amorphous Ga-Zn oxide (Ga:Zn = 1:1), O atom (bonded to 2 Ga and 1 Zn; 3.39 Å from the defect) at an O vacancy (charge +2; the missing O was bonded to 2 Ga and 1 Zn; nearest metals Ga at 2.7 Å, Ga at 3.2 Å, Ga at 3.3 Å, Zn at 3.4 Å and Ga at 3.5 Å) / HSE06 on r2SCAN geometries (remark: such values missed their lab check; a learned potential made the glass; includes a lasting rearrangement of the glass) / ¹⁷O quadrupolar coupling constant C_Q 5.23 MHz